First-principles data

NiCuAl (Cmcm), (001)-oriented surface, 9.5 Å thick film by HSE06 hybrid DFT (remark: doubtful: it includes the strain energy of another functional's geometry) => surface energy per unit area 1.94 J m⁻²
SrPd2Al (P63/mmc), (10-10)-oriented surface, 3.8 Å thick film by PET-OMAD-S (machine-learned potential) => surface energy per unit area 1.31 J m⁻²
Hf2S3 (C2/m), (010)-oriented surface, 5.3 Å thick film by DFT (PBEsol) => surface energy per unit area 0.78 J m⁻²
NiAs-type NiPo, (10-10)-oriented surface, 3.6 Å thick film by r2SCAN meta-GGA => surface energy per unit area 0.50 J m⁻²
Zr5AlPb2 (I4/mcm), (101)-oriented surface, 12.3 Å thick film by DFT-LDA (remark: doubtful: it includes the strain energy of another functional's geometry) => surface energy per unit area 1.82 J m⁻²
SrLa4Pt4 (I4/m), (100)-oriented surface, 14.3 Å thick film by DFT (PBEsol) => surface energy per unit area 0.74 J m⁻²
Ge4C (R-3m), (11-20)-oriented surface, 3.7 Å thick film by DFT (PBEsol) => surface energy per unit area 0.61 J m⁻²
ZrNbRu2 (Fm-3m), (110)-oriented surface, 4.5 Å thick film by PET-OMAD-S (machine-learned potential) => surface energy per unit area 1.82 J m⁻²
NbNi (P4/mmm), (110) surface, 5.7 Å film by HSE06 hybrid DFT (remark: doubtful: it includes the strain energy of another functional's geometry) => surface energy per unit area 2.36 J m⁻²
Rh5Zn (P4/mmm), (101)-oriented surface, 5.2 Å thick film by HSE06 hybrid DFT (remark: doubtful: it includes the strain energy of another functional's geometry) => surface energy per unit area 2.31 J m⁻²
Hf3AuCu2Zn3 (P-62m), (10-10)-oriented surface, 12.0 Å thick film by optB88-vdW (remark: doubtful: it includes the strain energy of another functional's geometry) => surface energy per unit area 2.54 J m⁻²
FeCo7 (P-6m2), (11-20)-oriented surface, 4.9 Å thick film by EAM (force field) => surface energy per unit area 2.22 J m⁻²
CuAsTe3 (Cmc21), (100)-oriented surface, 8.5 Å thick film by DFT-LDA (remark: doubtful: it includes the strain energy of another functional's geometry) => surface energy per unit area 0.31 J m⁻²
InGaAlAs3 (P3m1), (11-20) surface, 6.2 Å film by DFT (PBEsol) => surface energy per unit area 0.69 J m⁻²
Zr2Sn (P63/mmc), (10-10)-oriented surface, 8.7 Å thick film by r2SCAN meta-GGA => surface energy per unit area 1.72 J m⁻²
Ir3Co4 (P-1), (010)-oriented surface, 10.4 Å thick film by DFT (PBEsol) => surface energy per unit area 2.93 J m⁻²
BaAu2SnS4 (I222), (010)-oriented surface, 7.7 Å thick film by SevenNet-l3i5 (machine-learned potential) => surface energy per unit area 0.03 J m⁻²
TaCu (P4/nmm), (100)-oriented surface, 11.1 Å thick film by r2SCAN+SOC (remark: doubtful: it includes the strain energy of another functional's geometry) => surface energy per unit area 2.52 J m⁻²
AuZn5 (P21/m), (010)-oriented surface, 4.0 Å thick film by PET-MAD-S 1.6 (machine-learned potential) (remark: doubtful) => surface energy per unit area 1.00 J m⁻²
NbFeGe (Pnma), (010)-oriented surface, 5.7 Å thick film by HSE06 hybrid DFT (remark: doubtful: it includes the strain energy of another functional's geometry) => surface energy per unit area 2.66 J m⁻²
V9Ir (C2/m), (110)-oriented surface, 7.9 Å thick film by DFT-LDA (remark: doubtful: it includes the strain energy of another functional's geometry) => surface energy per unit area 3.42 J m⁻²
Zr2CoSi2 (C2/m), (001)-oriented surface, 8.2 Å thick film by HSE06 hybrid DFT (remark: doubtful: it includes the strain energy of another functional's geometry) => surface energy per unit area 2.07 J m⁻²
ScZrN2 (P4/mmm), (110)-oriented surface, 11.3 Å thick film by r2SCAN meta-GGA => surface energy per unit area 1.58 J m⁻²
AuSn4Sb3 (Pmn21), (110) surface, 12.0 Å film by r2SCAN+SOC (remark: doubtful: it includes the strain energy of another functional's geometry) => surface energy per unit area 0.38 J m⁻²
CaMg4Au2 (P42/mnm), (001)-oriented surface, 8.9 Å thick film by HSE06 hybrid DFT (remark: doubtful: it includes the strain energy of another functional's geometry) => surface energy per unit area 0.86 J m⁻²
Hf4CN3 (P4/mmm), (110)-oriented surface, 11.3 Å thick film by MS0 (remark: doubtful: it includes the strain energy of another functional's geometry) => surface energy per unit area 1.60 J m⁻²
YCuS2 (Pnma), (100)-oriented surface, 6.6 Å thick film by SOGGA (remark: doubtful: it includes the strain energy of another functional's geometry) => surface energy per unit area 0.56 J m⁻²
Zn2SnAs3 (Cc), (010)-oriented surface, 12.2 Å thick film by r2SCAN meta-GGA => surface energy per unit area 0.71 J m⁻²
Pd4Au2Cu5 (C2/m), (100)-oriented surface, 12.8 Å thick film by EAM (force field) => surface energy per unit area 1.70 J m⁻²
Ru4CuAl5 (P4/m), (101)-oriented surface, 11.0 Å thick film by r2SCAN+SOC (remark: doubtful: it includes the strain energy of another functional's geometry) => surface energy per unit area 2.76 J m⁻²
BaIrP (Cmce), (001)-oriented surface, 15.4 Å thick film by PET-MAD-S 1.6 (machine-learned potential) => surface energy per unit area 1.34 J m⁻²
Cd4ZnSSe4 (R3m), (11-20)-oriented surface, 8.4 Å thick film by r2SCAN meta-GGA => surface energy per unit area 0.35 J m⁻²